First-principles data

Compound  System  Theory  Remark  Δγ_GB (specific resistance change from the clean GB) [fΩ m²]  Specific resistance [fΩ m²]  ⟨R⟩, average electron reflection probability [%]  Specific Landauer conductance (per unit area) [×10¹⁵ S/m²]
N (interstitial) at the C54-TiSi2 (101) twin GB  2.49 solute atoms per nm², with a the shortest axis and c the longest  PBEsol + Landauer transport  the same calculation in r2SCAN missed its lab check on pure metals' clean boundaries; may not be converged  0.483  1.45  48.3  0.3325